Computed values

1. zincblende BP, substitutional Cr impurity at the B site, charge -1, no free-carrier scattering, 1e20 defects/cm³, 300 K, relaxation-time approximation: PBEsol (partly with r2SCAN force constants) + T-matrix and Boltzmann transport (remark: the same calculation in r2SCAN missed its lab check on dopants that give free carriers; from a small supercell, whose images affect the defect strongly) frequency below which phonons carry 50% of the heat 2.9 THz, MFP at the 50% point of the phonon thermal conductivity accumulation function 800 nm
2. 4H-CSi, vacant C site neighboring a substitutional Ti impurity at the Si site, in its lowest form at each charge: DFT-HSE06 (remark: not checked against measurements) lowest principal value of the defect elastic dipole, q = +2, Fermi energy at the valence-band maximum (expansion positive) -7.9 eV, P2 (principal elastic dipole components ordered P1 ≤ P2 ≤ P3, positive = expansive), q = +2, EF = E_VBM 3.8 eV, elastic dipole tensor, max. principal value (q = +2, EF at VBM, > 0 for expansion) 10.5 eV